Calculated properties

PBE predicts that elemental antimony (#191) has a theoretical bandgap energy of 0.00 eV. As measured, Sb (amorphous) has a band gap of 0.1 eV.